Calculated properties

NbWTe4, sheet, +3% uniaxial strain in its plane, at right angles to a shortest lattice vector
functional: PW91
E$_{vac}$ − E$_F$: 4.92 eV